DFT results

crystal; space group; functional; result; experiment
AgMnF4; I41md; r²SCAN+U; "mean Bader charge (Ag) 0.86 e; mean Bader charge (Mn) 2.02 e; mean Bader charge (F) -0.72 e"; -
KBi4S6; Cmcm; r²SCAN+rVV10; band centre from the Fermi level (filled shells, S 3p) -3.67 eV; -
Ir₃Si₄; Pnma, orthorhombic; DFT-r2SCAN; "mean Bader basin volume (Ir) 21.1 Å³; mean Bader basin volume (Si) 9.5 Å³"; -
HfZrTiNi₄As₄; Pm, monoclinic; DFT-r2SCAN; "elastic constant (C11) 227 GPa; elastic constant (C12) 101 GPa; elastic constant (C13) 94.7 GPa; elastic constant (C22) 234 GPa; elastic constant (C23) 108 GPa; elastic constant (C33) 272 GPa"; -
TlGa2UBr8; P2/m; r²SCAN+rVV10 shifted to the HSE06 gap; "refractive index at long wavelengths 2.47; electronic permittivity 6.12; refractive index at 589 nm 2.00; birefringence at long wavelengths 0.192; birefringence at 589 nm 0.526; onset of direct absorption at 1 per μm 0.85 eV"; -
SiO2; Ibam; r²SCAN shifted to the HSE06 gap; "refractive index at long wavelengths 1.51; electronic permittivity 2.29; refractive index at 589 nm 1.52; birefringence at long wavelengths 0.002; birefringence at 589 nm 0.002; Abbe number 92"; "SiO2 (amorphous): electronic permittivity 2.13; SiO2 (phase not stated): size of the birefringence 0.009; SiO2 (quartz, P3121): refractive index 1.553 (at 589.3 nm, 293 K)"
Ac₂TiVO₆; P2₁/c, monoclinic; r²SCAN+U; "field gradient Vzz (V) 0.40 ×10²¹ V/m²; field gradient's asymmetry (V) 0.43; quadrupole coupling size (V) 0.497 MHz; highest NQR line (V) 0.104 MHz"; -
Sc₄TeSe₂; Cmcm, orthorhombic; DFT-HSE06; calculated band gap 0.00 eV; -
LiPrTiO₄; P4/nmm, tetragonal; r²SCAN shifted to the HSE06 gap; "refractive index at long wavelengths 2.05; electronic permittivity 4.21; refractive index at 589 nm 2.10; birefringence at long wavelengths 0.030; birefringence at 589 nm 0.023; Abbe number 31"; -
LaPd₂Zn₉; I4₁/amd, tetragonal; DFT-r2SCAN; "permittivity at 633 nm (ε1) -11; permittivity at 633 nm (ε2) 21"; -
Mg₂Pt₃Cu₂; Cmmm, orthorhombic; DFT-r2SCAN; "unscreened plasma energy of free electrons 5.70 eV; least unscreened plasma energy over polarisations 5.09 eV; plasmonic quality −ε1/ε2 at 633 nm 0.22; sunlight absorbed by an opaque piece 35 %; daylight through a 10 nm film 25 %; width of hyperbolic range 0.00 eV"; -
LaAu₃Al₇; R3̄c, rhombohedral; DFT-r2SCAN; "electrons per atom (filled shells, La 5d) 2.5; band centre from the Fermi level (filled shells, La 5d) -2.61 eV; electrons per atom (filled shells, La 4f) 0.2; band centre from the Fermi level (filled shells, La 4f) -2.23 eV; electrons per atom (filled shells, Au 5d) 9.5; band centre from the Fermi level (filled shells, Au 5d) -5.97 eV"; -
Sc₃Mg₄Al; Immm, orthorhombic; DFT-r2SCAN; "interband ε2 (3 eV) 7.7; interband ε2 (5 eV) 6.1"; -
Bi₃O₂S₃; I4/mmm, tetragonal; r²SCAN+rVV10; "field gradient Vzz (O) 0.68 ×10²¹ V/m²; field gradient's asymmetry (O) 0.85; quadrupole coupling size (O) 0.418 MHz; highest NQR line (O) 0.113 MHz"; -
Ti5Ga2Si2; Cmce; DFT-r2SCAN; volume 15.9 Å³ per atom; -
BaNiRh₂; R3m, rhombohedral; DFT-r2SCAN; "quadrupole coupling size (Ni) 9.67 MHz; highest NQR line (Ni) 4.84 MHz"; -
Zr₄TaGa₃; I4/mcm, tetragonal; DFT-r2SCAN; "quadrupole coupling size (Ta) 372 MHz; highest NQR line (Ta) 79.8 MHz"; -
Ba₂NiIr₃Sn₄; P4̄m2, tetragonal; DFT-r2SCAN; "field gradient Vzz (Ba) 3.27 ×10²¹ V/m²; field gradient's asymmetry (Ba) 0.60; quadrupole coupling size (Ba) 18.7 MHz; highest NQR line (Ba) 9.87 MHz; field gradient Vzz (Ni) 1.84 ×10²¹ V/m²; field gradient's asymmetry (Ni) 0.00"; -
ZrTiGe; P-62m; DFT-r2SCAN; "colour CIELAB (L*) 75; colour CIELAB (a*) 7; colour CIELAB (b*) 8; colour CIELAB (C*) 11"; -
Rb₂NaLuBr₆; Fm3̄m, cubic; r²SCAN+rVV10; distance to the next valence band 0.00 eV; -
Cs2YbCl4; I4/mmm; r²SCAN+rVV10 shifted to the HSE06 gap; "refractive index at 589 nm (across c) 1.69; refractive index at 589 nm (along c) 1.66"; -
CsAg₂VO₄; I4̄2m, tetragonal; DFT-r2SCAN; mean electron effective mass 0.90 electron masses; -
SbAsTe₃; C2/m, monoclinic; r²SCAN+rVV10; "mean Bader charge (Sb) 0.62 e; mean Bader charge (As) 0.12 e; mean Bader charge (Te) -0.25 e"; -
Co₃B; I4̄, tetragonal; DFT-r2SCAN; "field gradient Vzz (B) 0.28 ×10²¹ V/m²; field gradient's asymmetry (B) 0.34; quadrupole coupling size (B) 0.272 MHz; highest NQR line (B) 0.138 MHz"; -